HISS predicts that Fr4Na4Te3Se (I4mm) has a volume of 40 Å³/atom. r2SCAN+D3(BJ) gives AuGaTe2 (I-42d) a volume of 29 Å³/atom.